{"formula": "gas-phase abstraction Rh(cod)Cp + OH → Rh(cyclo[CH2CH2CHCHCH2CHCHCH])Cp + H2O", "case": "cod: 1,5-cyclooctadiene", "xc": "r2SCAN-D4//ωB97X-D3(BJ)", "remark": "the same calculation in ωB97M-V missed its lab check on activation energies", "H(TS) − H(separated reactants) at 298 K on the doublet (S = 1/2) surface [kJ mol⁻¹]": -22.6}
{"formula": "gas-phase protolysis Ni(CH2CHCH2)Cp + HCOOH → Ni(HCOO)Cp + CH3CHCH2", "xc": "PW6B95-D3(BJ)//ωB97X-D3(BJ)", "remark": "the same calculation in ωB97M-V missed its lab check on activation energies; spin-contaminated; part of the path wasn't followed, so the barrier may be higher", "H(TS) − H(separated reactants) at 298 K on the singlet (S = 0) surface [kJ mol⁻¹]": 55.5}
{"formula": "gas-phase reaction SeHCl → Se + HCl", "xc": "CCSD(T)//ωB97M-V", "remark": "not checked against measurements; the products need a change of spin", "ΔH‡ (298 K), one step [kJ mol⁻¹]": 194.9}
{"formula": "formation of GeCl3 and SiH3Cl from GeCl4 and SiH3 via gas-phase abstraction", "xc": "r2SCAN-D4//ωB97X-D3(BJ)", "remark": "the same calculation in ωB97M-V missed its lab check on activation energies", "H(TS) − H(separated reactants) at 298 K on the doublet (S = 1/2) surface [kJ mol⁻¹]": 3.9}